At the r2SCAN meta-GGA level, YSc<sub>2</sub>Rh<sub>3</sub> [No. 123] shows an ε<sub>2</sub>^inter(0.5 eV) of 87, an ε<sub>2</sub>^inter(0.75 eV) of 49, an ε<sub>2</sub>^inter(1 eV) of 36, an ε<sub>2</sub>^inter(1.25 eV) of 22, an ε<sub>2</sub>^inter(1.5 eV) of 15 and an ε<sub>2</sub>^inter(2 eV) of 11.